Simulation summary

| Formula | Theory | Remark | 600 K thermal conductivity by the Allen-Feldman (AF) method [W m⁻¹ K⁻¹] |
|---|---|---|---|
| amorphous Hf40Y28Ta27La5 oxide | r2SCAN+rVV10 | a learned potential made the glass; this method failed its lab check; its conductivities tend to be low | 0.946 |